DFT results

[r2SCAN+D3(BJ)-ATM] Au3SF2 (Immm): calculated band gap = 0.00 eV